r2SCAN predicts that orthorhombic WSi3C4 (space group #38) has a formation energy of 0.12 eV per atom.

PBEsol gives monoclinic CsHSe3 (space group #4) a formation energy of -0.41 eV per atom.

PET-MAD-S 1.6 (machine-learned potential) gives tetragonal PbSnHgMgP4 (space group #82) a formation energy of -0.12 eV per atom.

r2SCAN gives AlAsO4 (space group Cmmm) a formation energy of -2.23 eV per atom. Measurements on AlAsO4 (P3121) find a formation enthalpy of -1431.1 kJ/mol (298.15 K).

SCAN+rVV10 predicts that cubic RhYS (space group #216) has a formation energy of -1.16 eV per atom.

SevenNet-l3i5+D3(BJ) (machine-learned potential) predicts that ScAlCO (space group R-3m) has a formation energy of -1.78 eV per atom.

r2SCAN predicts that monoclinic Zr3SeS2H3Cl3 (space group #8) (remark: doubtful: it includes the strain energy of another functional's geometry) has a formation energy of -1.51 eV per atom.

HSE06 gives rhombohedral YNa2CsCl6 (space group #146) a formation energy of -2.20 eV per atom.

r2SCAN predicts that rhombohedral GeSi7C2 (space group #160) has a formation energy of 0.32 eV per atom.

SevenNet-0 (machine-learned potential) gives tetragonal Ga5AgTa2 (space group #123) a formation energy of 0.00 eV per atom.

r²SCAN+rVV10 gives tetragonal Zn5CuPd2 (space group #139) a formation energy of -0.34 eV per atom.

HSE06+D3(BJ) gives WVMo2S8 (space group P-6m2) a formation energy of -1.08 eV per atom.